Task: estimate the r2SCAN+rVV10 result for the (10-10) face of ordered Ta0.5Nb1.5InC (P3m1).
Answer: surface energy γ 2.17 J/m2

Q: What does r2SCAN+U give for the (010) surface of Ba2ZnV2O8 (P21/c)?
A: The surface energy γ is 0.69 J/m2.

Q: What does r2SCAN give for the (100) face of V6MnGa (Pm-3)?
A: The surface energy γ is 2.51 J/m2.

Task: estimate the r2SCAN result for the (10-12) face of YCuGe (P6_3/mmc).
Answer: surface energy γ 1.31 J/m2

Q: What does r2SCAN give for the (110) face of NiPd3S4 (P4_2/m) (NSP calculation) (remark: may be polar)?
A: The surface energy γ is 1.02 J/m2.

Q: What does r2SCAN give for the (11-1) surface of Sc4V23CuGe24 (C2)?
A: The surface energy γ is 1.83 J/m2.

Q: What does r2SCAN give for the (010) surface of CaSiO3 (C2/c) (remark: perhaps lowered by a distortion)?
A: The surface energy γ is 0.88 J/m2.

Q: What does r2SCAN+rVV10 give for the (01-15) surface of alpha-GeTe (R3m)?
A: The surface energy γ is 0.38 J/m2.